First-principles data

CsLa8Au2Ge2As5Te2 (space group R3m) by r2SCAN+rVV10 -> density ρ 6.67 g/cm^3, energy above the lowest-energy combination of other phases 14 meV per atom, cohesive energy per atom 5.08 eV per atom, D(EF) 0.12 per eV per atom
SrMgB2O5 (space group P21/c) by r²SCAN -> density ρ 3.51 g/cm^3, energy above the lowest-energy combination of other phases -1 meV per atom, cohesive energy per atom 6.27 eV per atom; vs expt.: density = 3.499 g/cm³ (calculated from X-ray cell, X-ray diffraction)
AgCu2Se2 (space group P-42_1m) by r²SCAN -> density ρ 6.90 g/cm^3, energy above the lowest-energy combination of other phases 18 meV per atom, cohesive energy per atom 3.30 eV per atom, D(EF) 0.81 per eV per atom
CaAgMo2O8 (space group P1), spin-unpolarized by r2SCAN+U -> density ρ 4.79 g/cm^3
Li3Co2Fe3O8 (space group Im-3m) by r2SCAN+U -> density ρ 4.82 g/cm^3, energy above the lowest-energy combination of other phases 44 meV per atom
Ti6IrPt6Ge2As5 (space group P1) by r²SCAN -> density ρ 9.88 g/cm^3, energy above the lowest-energy combination of other phases 20 meV per atom, cohesive energy per atom 5.46 eV per atom
LaBi2O3N (space group P2_1/m) by r2SCAN+rVV10 -> density ρ 8.01 g/cm^3, energy above the lowest-energy combination of other phases 211 meV per atom, cohesive energy per atom 4.88 eV per atom
Ir (space group P-3m1) by r²SCAN -> density ρ 22.46 g/cm^3, energy above the lowest-energy combination of other phases 14 meV per atom, cohesive energy per atom 7.11 eV per atom, D(EF) 0.89 per eV per atom; vs expt.: Ir (fcc, Fm-3m): cohesive energy = 6.93 eV per atom (0 K); Ir (native iridium, Fm-3m): density = 22.65 g/cm³
breithauptite (NiSb) (space group P6_3/mmc) by GGA-PBEsol -> density ρ 8.90 g/cm^3, energy above the lowest-energy combination of other phases -80 meV per atom, D(EF) 0.50 per eV per atom; vs expt.: density = 8.74 g/cm³ (hexagonal, 298 K)
NaSiTe2 (space group P2_1) by r2SCAN+rVV10 -> density ρ 3.83 g/cm^3, energy above the lowest-energy combination of other phases 74 meV per atom, cohesive energy per atom 3.20 eV per atom
RbSiF5 (space group Cm) by r2SCAN+rVV10 -> density ρ 2.66 g/cm^3, energy above the lowest-energy combination of other phases 44 meV per atom, cohesive energy per atom 4.84 eV per atom
Ta4Mo2Re2O23 (space group R32) by r2SCAN+rVV10 -> density ρ 6.33 g/cm^3, energy above the lowest-energy combination of other phases 32 meV per atom, cohesive energy per atom 6.49 eV per atom
SrLa6ThZr6N14 (space group R-3) by r²SCAN -> density ρ 7.47 g/cm^3, energy above the lowest-energy combination of other phases 63 meV per atom, cohesive energy per atom 6.40 eV per atom, D(EF) 0.27 per eV per atom
NdErB2N4 (space group R32) by r²SCAN -> density ρ 7.00 g/cm^3
CaNi2Rh3 (space group P6/mmm) by r²SCAN -> density ρ 8.34 g/cm^3, energy above the lowest-energy combination of other phases 96 meV per atom, cohesive energy per atom 4.75 eV per atom, D(EF) 1.04 per eV per atom
Ti12In5C8 (space group P-6m2) by r²SCAN -> density ρ 5.97 g/cm^3, energy above the lowest-energy combination of other phases 7 meV per atom, cohesive energy per atom 6.01 eV per atom, D(EF) 0.31 per eV per atom
Sr2InRuO6 (space group R-3) by r²SCAN -> density ρ 6.20 g/cm^3, energy above the lowest-energy combination of other phases -14 meV per atom, cohesive energy per atom 5.15 eV per atom
SrBe2As2 (space group Pnma) by r²SCAN -> density ρ 4.64 g/cm^3, energy above the lowest-energy combination of other phases 6 meV per atom, cohesive energy per atom 3.76 eV per atom
2H-LiNbSe2 by r2SCAN+rVV10 -> density ρ 5.96 g/cm^3, energy above the lowest-energy combination of other phases -33 meV per atom, cohesive energy per atom 4.70 eV per atom
Ba5IrO8 (space group P-1) by r²SCAN -> density ρ 6.41 g/cm^3, cohesive energy per atom 5.22 eV per atom
YAl7N8 (space group Pmc21) by r²SCAN -> density ρ 3.61 g/cm^3, energy above the lowest-energy combination of other phases 107 meV per atom, cohesive energy per atom 5.79 eV per atom
CaPtTe (space group F-43m) by r²SCAN -> density ρ 8.25 g/cm^3, cohesive energy per atom 4.44 eV per atom, D(EF) 0.015 per eV per atom
CaNdIn2As3 (space group P3m1) by r²SCAN -> density ρ 5.55 g/cm^3, energy above the lowest-energy combination of other phases 35 meV per atom
PdSiTe (space group P2_13) by r²SCAN -> density ρ 7.23 g/cm^3, energy above the lowest-energy combination of other phases 145 meV per atom, cohesive energy per atom 3.93 eV per atom, D(EF) 0.14 per eV per atom
KCa2Ni2Ru4Si2P4 (space group I4/mmm) by r²SCAN -> density ρ 5.31 g/cm^3, energy above the lowest-energy combination of other phases 17 meV per atom, cohesive energy per atom 4.99 eV per atom, D(EF) 0.39 per eV per atom
GeF2 (space group P2_12_12_1) by r2SCAN+rVV10 -> density ρ 4.02 g/cm^3, energy above the lowest-energy combination of other phases 21 meV per atom, cohesive energy per atom 4.15 eV per atom; vs expt.: density = 3.64 g/cm³ (orthorhombic, 298 K), cohesive energy = 4.19 eV per atom (heats of formation)
V42Ga13BC14 (space group Amm2), spin-unpolarized by r²SCAN -> density ρ 6.46 g/cm^3, cohesive energy per atom 5.43 eV per atom, D(EF) 0.513 per eV per atom
CsLaTi2O6 (space group Pm-3m) by r2SCAN+rVV10 -> density ρ 6.16 g/cm^3, energy above the lowest-energy combination of other phases 107 meV per atom, cohesive energy per atom 6.45 eV per atom
Ba4TcO6 (space group R-3c) by r²SCAN -> density ρ 6.37 g/cm^3, energy above the lowest-energy combination of other phases 27 meV per atom, cohesive energy per atom 5.47 eV per atom
ZnZr4N5 (space group Pmm2) by r2SCAN-L -> density ρ 5.92 g/cm^3, D(EF) 0.21 per eV per atom
Ta2W3Mo2As2 (space group I4/mmm) by r2SCAN+rVV10 -> density ρ 14.17 g/cm^3, energy above the lowest-energy combination of other phases 99 meV per atom, cohesive energy per atom 6.84 eV per atom, D(EF) 0.35 per eV per atom
TiTaVCo3Sn2Bi (space group Cm) by GGA-PBEsol -> density ρ 9.91 g/cm^3, energy above the lowest-energy combination of other phases 55 meV per atom